Calculated properties

amorphous In-Ga-Zn oxide (In:Ga:Zn = 3:1:1), Ga atom (bonded to 5 O at 1.85 to 2.16 Å), defect-free, quenched sample 2 by LAK on r²SCAN geometries (remark: such values missed their lab check; a learned potential made the glass) -> quadrupole coupling C_Q of ⁷¹Ga -16.3 MHz